At the r²SCAN level, orthorhombic BaFe₃CuAs₃ [Pccm] shows a density of 6.56 g/cm^3, a signed distance to the hull of all other phases (positive above) of 64 meV per atom, a cohesive energy Ec of 3.96 eV/atom and an electronic DOS g(EF) of 0.30 per eV per atom.
At the r2SCAN+rVV10 level, monoclinic Sr₇Bi₂S₁₀ [C2] (non-spin-polarized) shows a volume per atom of 28 Å³/atom.
According to r²SCAN, rhombohedral RbBa₃TaO₆ [R3̄c] has a bulk elastic modulus of 73 GPa.
According to r²SCAN, rhombohedral CoGeTe [R3] has a formation energy of 0.1 eV/atom.